Calculated properties

Calculations on the (001) surface of orthorhombic ZnSb (Pbca) (12.3 Å film) with HSE06@PBE yield an ionization energy of 4.8 eV.
With PBEsol, we obtain for a neutral O vacancy (site 1 of 6) in Mg3CdZn2O6 (P1) (24-atom cell, from the pure elements) an E_f of 4.9 eV.